Calculated properties

We ran GGA-PBEsol on Ti₂W in I4/mmm, #139 and found that its D(E) averaged from about 0.4 eV below to about 0.4 eV above EF is 1.532 states/eV per atom.
When Y₄AsPSe₂ in P2/m, #10 is calculated with HSE, the D(E) averaged from about 0.4 eV below to about 0.4 eV above EF is 0.273 states/eV per atom.